Calculated properties

indium bromide (In4Br7) (space group R-3m, rhombohedral) by r2SCAN+rVV10 → calculated band-gap energy 2.5 eV
bismuth copper oxide (BiCu3O4) (space group Pm-3n, cubic) by r2SCAN+U → PDOS(EF) of bismuth 6s orbitals per eV per atom of Bi 0.002, PDOS(EF) of bismuth 6p orbitals per eV per atom of Bi 0.016, PDOS(EF) of copper 3d orbitals per eV per atom of Cu 0.39, PDOS(EF) of oxygen 2p orbitals per eV per atom of O 0.13